Computed values

We ran DFT-r2SCAN on Pd2RhS4 [Imma] and found that its unscreened plasma energy of free electrons is 2.51 eV, its least unscreened plasma energy over polarisations is 2.36 eV, its lowest plasmon is 20.37 eV, its sunlight absorbed by an opaque piece is 51 %, its daylight through a 10 nm film is 28 % and its width of hyperbolic range is 0.00 eV.
When Sc6Ga2CO [P4/mmm] is calculated with DFT-r2SCAN, the volume is 17 Å³/atom.
When RbCu3S2 [C2/m] is calculated with DFT-r2SCAN, the field gradient Vzz (Rb) is -4.85 ×10²¹ V/m², the field gradient's asymmetry (Rb) is 0.02, the quadrupole coupling size (Rb) is 15.7 MHz and the highest NQR line (Rb) is 7.83 MHz.
When YAgMgF6 [P42nm] is calculated with DFT-r2SCAN, the mean electron effective mass is 0.62 m_e.